Computed values

1. RbNi2F6 [Fd-3m]: r2SCAN+U net moment 0.33 μB per atom
2. Y2Tc2O7 [Fd-3m]: HSE06 hybrid DFT theoretical least direct gap 2.92 eV
3. NbGaAl [Cmcm]: r2SCAN meta-GGA permittivity at 633 nm (ε1) 6.9, permittivity at 633 nm (ε2) 17
4. AuSb2Se [Pmmm]: r2SCAN meta-GGA width of hyperbolic range 0.00 eV, mean interband ε2 from 800 to 2500 nm 48
5. C13H15BrO3 [P21]: r2SCAN+SOC valence spin splitting 4 meV, conduction spin splitting 0.00 meV
6. Pt3CuB [R-3m]: r2SCAN meta-GGA colour CIELAB (L*) 80, colour CIELAB (a*) 2, colour CIELAB (b*) 7, colour CIELAB (C*) 8
7. Sc3Ti [P6_3/mmc]: r2SCAN meta-GGA permittivity at 633 nm (ε1) -0.57, permittivity at 633 nm (ε2) 23
8. Th2PuS3 [C2/m]: r2SCAN meta-GGA electrons per atom (filled shells, Th 6d) 2.7, electrons per atom (filled shells, Th 5f) 0.6, band centre from the Fermi level (filled shells, Th 5f) -2.16 eV, electrons per atom (filled shells, Pu 6d) 2.2, electrons per atom (filled shells, Pu 5f) 5.6, band centre from the Fermi level (filled shells, Pu 5f) -0.91 eV